Simulation summary

Crystal, Space group, Case, Functional, Remark, Result
triclinic La2W2O9, "P-1, No. 2", "Se_{W} (5-fold site), substituted fraction x = 1/4", r²SCAN+rVV10, -, calculated largest energy gap near the Fermi level 3.872 eV; calculated HOMO-LUMO gap 3.872 eV
orthorhombic HfCrAl4, "Pmma, No. 51", "(001)-oriented surface, 13.1 Å thick layer", HSE12, -, calculated bandgap 0.00 eV
tetragonal Ag2CuPTe4, "I-4, No. 82", "neutral Kr_{i}, 32-atom supercell, referenced to the pure elements", r²SCAN+rVV10, doubtful: it includes the strain energy of another functional's geometry, ΔE_f 1.81 eV
orthorhombic Sn2Ge3C, "Imm2, No. 44", "(100)-oriented surface, 3.9 Å thick layer", LDA, -, surface energy σ 0.66 J m⁻²